Simulation summary

ScAlN2 in P4/mmm, neutral N-site vacancy (V_{N}) (next to 4 Al and 2 Sc), 32-atom cell / DFT-PBEsol / avg. 1NN radial relaxation around the defect (+ outward, − inward) 0.068 Å / maximum host-atom displacement 0.345 Å
rhodium monotelluride in P63/mmc, neutral Rh-on-Te antisite defect (Rh_{Te}), 32-atom cell / DFT-PBEsol / DOS within ~0.4 eV of EF 0.693 states/eV per atom